titanium arsenide (TiAs) (P4/nmm); HSE; volume 16.8 Å³/atom